We ran r2SCAN+rVV10 on a (11-20)-oriented thallium arsenic selenide surface (space group R3m) and found that its surface energy σ is 0.19 J m⁻².
We ran r²SCAN on a (0001)-oriented discandium carbide surface (space group R-3m) and found that its WF is 3.79 eV.